Computed values

Compound & Space group & Theory & Result \\
\hline
TiCrGe & P-62m & DFT (r2SCAN) & calculated energy gap 0.00 eV \\
Mg(N$_3$)$_2$ & #118 & DFT (r2SCAN) & formation energy 0.09 eV atom⁻¹ \\